Simulation summary

Q: What does DFT (r2SCAN) give for ordered ScTa$_{0.5}$Nb$_{0.5}$O$_4$ in Cm?
A: The average distance d$_{avg}$ from Sc to the 6 nearest atoms is 2.117 angstrom.

Task: estimate the hybrid DFT (HSE06) result for Sc$_2$AlN$_3$ in C2/m.
Answer: average distance d$_{avg}$ from Sc to the 6 nearest atoms 2.207 angstrom

Task: estimate the r2SCAN+D3(BJ) result for Sb4ScBi3Se6Te6 in Pm.
Answer: average distance d$_{avg}$ from Sc to the 6 nearest atoms 2.856 angstrom and average distance d$_{avg}$ from Bi to the 6 nearest atoms 2.994 angstrom

Task: estimate the DFT (r2SCAN) result for Y5ScP2As3Sb in Cm.
Answer: average distance d$_{avg}$ from Sc to the 6 nearest atoms 2.828 angstrom and average distance d$_{avg}$ from Y to the 6 nearest atoms 2.913 angstrom

Task: estimate the HSE06+D3 result for ordered ScSbS$_{1.5}$Te$_{1.5}$ in Pm.
Answer: average distance d$_{avg}$ from Sc to the 6 nearest atoms 2.779 angstrom